Calculated properties

ZrBr4 adsorbed on Al-terminated D023-ZrAl3(110) was studied in r²SCAN+rVV10//rev-vdW-DF2 (remark: the same calculation in rev-vdW-DF2 missed its lab check on binding energies), where its harmonic free energy of adsorption at 10 Pa (200 °C) equals -1.28 eV, its harmonic free energy of adsorption at 10 Pa (300 °C) equals -1.00 eV and its harmonic free energy of adsorption at 10 Pa (400 °C) equals -0.73 eV.

CuCl on the Al/Cu-terminated η2-CuAl(001) surface, with a the longest and b the shortest cell axis was studied in RPBE//rev-vdW-DF2 (remark: the same calculation in rev-vdW-DF2 missed its lab check on binding energies), where its harmonic free energy of adsorption at 10 Pa (200 °C) equals -1.63 eV, its harmonic free energy of adsorption at 10 Pa (300 °C) equals -1.39 eV and its harmonic free energy of adsorption at 10 Pa (400 °C) equals -1.16 eV.